Calculated properties

compound & case & functional & remark & shortest interfacial Al–Co bond, adsorbate Al to surface Co [Å] & shortest bond from adsorbate Al to surface Al [Å] & shortest interfacial H–Co bond, adsorbate H to surface Co [Å] & shortest interfacial H–Al bond, adsorbate H to surface Al [Å] & Al–N bond length in the adsorbate [Å] & C–N bond length in the adsorbate [Å] \\
\hline
AlH3(N(CH3)3) adsorbed on Al/Co-terminated CoAl(110) precovered with 6.6 Cl per nm² & 0.91 nm² cell & rev-vdW-DF2 & the layer rearranges into a higher form than its reference, and a lower one may exist & 2.46 & 2.66 & 1.56 & 1.70 & 2.10 & 1.49 \\